{"compound": "O(2×1)/Mo(110) with threefold-hollow adsorption at θ_O = 0.5", "system": "surface Mo atom (bonded to H, O and 10 Mo; 1.2 Å below the adsorbate-free surface's top heavy atom; one of 2 alike) beside reacted AsH3 (split into AsH (on Mo) and 2 × H (on Mo)), coverage 0.89 per nm²", "method": "r2SCAN on r2SCAN+rVV10 geometries", "remark": "other products may be lower", "ground-state Bader charge of Mo [e]": 0.46, "Bader atomic charge q(Mo) in the core-hole final state, hole charge counted [e]": 0.01}